First-principles data

crystal & symmetry & case & theory & remark & result \\
\hline
hexagonal tantalum disilicide & P6$_2$22 & Ir impurity, Δμ$_i$ ≤ 0 and vacancy E$_f$ ≥ 0 as the only bounds on the rich limits, no limits from other compounds & RPBE on r2SCAN geometries & the same calculation in r2SCAN missed its lab check; this route is in doubt & equilibrium activation energy of diffusion by Ta vacancies, from its most stable site (Ta-rich) 9.32 eV; equilibrium activation energy of diffusion by Ta vacancies, from its most stable site (Si-rich) 6.85 eV \\
Ta2N & P-31m & dissolved Cd, rich limits set by the pure elements or spontaneous vacancies, ignoring other compounds & optB86b-vdW on r2SCAN geometries & the same calculation in r2SCAN missed its lab check & equilibrium activation energy of diffusion by Ta vacancies, from its most stable site (Ta-rich) 6.08 eV; equilibrium activation energy of diffusion by Ta vacancies, from its most stable site (N-rich) 4.53 eV \\